| Compound | Space group | Functional | Computed band gap [eV] |
|---|---|---|---|
| monoclinic YNi$_{2}$PaO$_{6}$ | P2$_{1}$/c | r2SCAN+U | 3.09 |